## TaTiSi2 in Cmmm, (010) biaxial strain, ε = -0.8%
LDA results
longest Si–neighbour distance in the first coordination sphere: 2.939 Å
lattice strain perpendicular to the (010) planes: 0.656 %

## Ge2Si3 in C2/m, +2.4% biaxial strain in the (001) plane
PBEsol results
longest Si–neighbour distance in the first coordination sphere: 2.438 Å
lattice strain perpendicular to the (001) planes: -1.746 %